First-principles data

compound  space group  case  functional  DOS within ~0.2 eV of EF [states/eV per atom]  strain energy [meV atom⁻¹]  applied uniaxial stress (σ > 0 for tension) [GPa]
NiPtGe  Pm, #6  +2% strain applied along the [001] axis  PBEsol  0.269  1.656  1.875